First-principles data

compound; space group; theory; result
Cs3CdMn2Cl9; P-3m1; r2SCAN+U+rVV10; distance to the next valence band of its spin 0.00 eV
tetragonal MgMn2O4; -; r2SCAN+U; distance to the next valence band of its spin 0.05 eV
Ho5Tc2O12; C2/m; r²SCAN; distance to the next valence band of its spin 0.06 eV
K2Cu2USe4; C2/m; r2SCAN+rVV10; distance to the next valence band of its spin 0.29 eV
Rb2Y2NpO6; C2/m; r²SCAN; distance to the next valence band of its spin 0.08 eV
Li2FeCr(PO4)2; P21/m; r2SCAN+U; distance to the next valence band of its spin 1.08 eV
Ti2NbO6; P-31m; r2SCAN+U; distance to the next valence band of its spin 2.49 eV
Rb2Np2SnSe6; C2/m; r2SCAN+rVV10; distance to the next valence band of its spin 0.09 eV
RbLuMnSe3; Cmcm; r2SCAN+rVV10; distance to the next valence band of its spin 0.00 eV
Rb3Ce2TbS6; C2/m; r2SCAN+rVV10; "distance to the next valence band of its spin 0.00 eV; distance to the valence top of the other spin 2.03 eV"
TlCrP2S7; C2; r²SCAN; distance to the next valence band of its spin 0.05 eV
Gd6RhCl10; P-1; r2SCAN+rVV10; distance to the next valence band of its spin 0.25 eV